hybrid DFT (HSE06) gives the C_i–C_i pair in 4H-SiC (4H polytype, charge +1, spin 1/2, about Cs symmetry, nucleus: C with 2 C at 1.32 to 1.39 Å and 1 Si at 1.78 Å, part of the defect and with the most spin) a principal ¹³C hyperfine value (smallest in size) of -17.6 MHz, a principal ¹³C hyperfine value (middle in size) of -17.7 MHz, a principal ¹³C hyperfine value (largest in size) of 61.9 MHz and a core-polarization part of the isotropic ¹³C hyperfine coupling of -31.4 MHz.